First-principles data

* wurtzite AlN (space group P63mc), Zn on Al's site next to interstitial H, charge +1, spin 1/2, about Cs symmetry, nucleus: Al with 4 N at 1.86 to 1.94 Å, 1.94 Å from the atom with the most spin: HSE06 quadrupole coupling constant C_Q(²⁷Al) 7.90 MHz, asymmetry parameter η 0.58, ∫(ρ↑ − ρ↓) dV over the atom's Voronoi cell 0.000 electrons, l = 0 projected spin population in the atom's PAW sphere -0.002 electrons, p-orbital spin population in the atom's PAW sphere -0.002 electrons, atomic d spin population ρ_d (PAW sphere) 0.004 electrons